Compound & Symmetry & Case & Functional & Computed minimum direct band gap [eV] & experiment \\
\hline
SrBePH & P3m1 & in the unit cell of CaBePH & WC & 2.306 & - \\
AgInTe2 & I-42d & -2.4% biaxial strain in the (100) plane & M11 & 5.065 & unstrained AgInTe2 (I-42d): smallest direct gap = 1.12 eV (300 K, absorption) \\